Nb3S4 (P63/m): theory against experiment

Band gap. Calculations give 0.00 eV with revPBE, 0.00 eV with GGA-PBE, 0.00 eV with rMS-RPBEl, 0.00 eV with LAK, 0.00 eV with GGA-PBEsol, 0.00 eV with B3LYP, 0.00 eV with vdW-DF, 0.00 eV with r2SCAN meta-GGA, 0.00 eV with WC, 0.00 eV with HSE06 hybrid DFT, 0.00 eV with r²SCAN+rVV10, 0.00 eV with r²SCAN+SOC and 0.00 eV with DFT-LDA. In the lab it is 0 eV (a metal, no gap).

Lattice constant c. Calculations give 3.389 Å with GGA-PBE, 3.395 Å with r2SCAN meta-GGA and 3.341 Å with GGA-PBEsol. Experiment gives 3.375 Å (hexagonal).

Lattice constant a. Calculations give 9.538 Å with GGA-PBEsol, 9.638 Å with GGA-PBE and 9.628 Å with r2SCAN meta-GGA. Measurements give 9.581 Å (hexagonal) and 9.583 Å (hexagonal).

Superconducting temperature. Calculations give 8 K with r²SCAN, by McMillan's formula, 8.3 K with r²SCAN, by Allen and Dynes formula and 7.4 K with r2SCAN meta-GGA. Measurements give 4 K (single crystal) and 3.83 K (hexagonal, single crystal, SQUID magnetisation).